DFT results

Task: estimate the GGA-PBEsol result for the CdGeP2 chalcopyrite (110) surface (t_film = 8.1 Å).
Answer: γ_surf 0.72 J/m2

Q: What does GGA-PBEsol give for the Ga3PAs2 (100) surface (space group Imm2, orthorhombic) (t_film = 5.9 Å)?
A: The γ_surf is 0.79 J/m2.

Q: What does SevenNet-0 (machine-learned potential) give for the A-La2O3 (10-11) surface (t_film = 8.9 Å)?
A: The γ_surf is 0.82 J/m2.

Q: What does PET-OMat-S (machine-learned potential) give for the (100) surface of KMgSb (space group P4/nmm) (14.5 Å film)?
A: The γ_surf is 0.40 J/m2.

Q: What does PET-OMat-S (machine-learned potential) give for the SnZnN2 (11-20) surface (space group P-6m2, hexagonal) (t_film = 3.6 Å)?
A: The γ_surf is 0.92 J/m2.

Q: What does r²SCAN give for the YbTe (001) surface (space group Fm-3m, cubic) (t_film = 9.3 Å)?
A: The γ_surf is 0.43 J/m2.

Q: What does MACE-MPA-0 (machine-learned potential) give for the GaBP2 (11-20) surface (space group R3m, rhombohedral) (t_film = 5.2 Å)?
A: The γ_surf is 0.51 J/m2.

Q: What does r²SCAN give for the PtRu (11-20) surface (space group P-6m2, hexagonal) (t_film = 9.6 Å)?
A: The γ_surf is 2.48 J/m2.

Q: What does PET-OMat-S (machine-learned potential) give for the gamma-MoC (11-20) surface (t_film = 10.2 Å)?
A: The γ_surf is 3.45 J/m2.

Experimentally, GaAs (zinc-blende, F-43m) has a surface energy of 0.86 J/m² ((110) face).
Task: estimate the WC result for the SC16 GaAs (110) surface (t_film = 4.9 Å) (remark: doubtful: it includes the strain energy of another functional's geometry).
Answer: γ_surf 0.64 J/m2

Task: estimate the CHGNet 0.3.0 (machine-learned potential) result for the rock-salt PbS (001) surface (t_film = 9.0 Å).
Answer: γ_surf 0.11 J/m2

Q: What does MACE-MPA-0 (machine-learned potential) give for the GaAlAs2 (010) surface (space group Cm, monoclinic) (t_film = 6.0 Å)?
A: The γ_surf is 0.55 J/m2.

Task: estimate the PET-OMat-S (machine-learned potential) result for the (110) surface of FeCo2NiB2 (space group Fmm2) (5.4 Å film).
Answer: γ_surf 2.47 J/m2

Task: estimate the GGA-PBEsol result for the Pt2Mo-type Ni2V (001) surface (space group Immm, orthorhombic) (t_film = 3.8 Å).
Answer: γ_surf 3.10 J/m2

Task: estimate the PET-OMat-S (machine-learned potential) result for the Al3As2Sb (11-20) surface (space group P3m1, trigonal) (t_film = 8.3 Å).
Answer: γ_surf 0.58 J/m2

Q: What does r²SCAN+rVV10 give for the (001) surface of ullmannite-type PdSbS (space group P213) (12.5 Å film) (remark: doubtful: it includes the strain energy of another functional's geometry)?
A: The γ_surf is 0.70 J/m2.